We ran PBE on the silicon diselenide(110) surface [#122] (8.5-Å-thick slab) and found that its ionization energy is 6.16 eV.